Q: What does r²SCAN+DMFT at 600 K with no U on the anions give for BiNiO3 in P-1, #2 (double counting: following, bands: r2scan, kelvin: 600, wavelength: 633)?
A: The solar-weighted absorptance of a 200 nm layer from dynamical mean-field theory is 90 %.